Task: estimate the HSE06 result for a neutral O vacancy (on the site with bonds of Zr 2.15, Zr 2.17, Zr 2.26, Zr 2.27 Å) in ZrO2 (monoclinic, charge 0) (remark: this method missed its lab check).
Answer: energy of formation taking half the total energy of an isolated O2 molecule as the reference 6.25 eV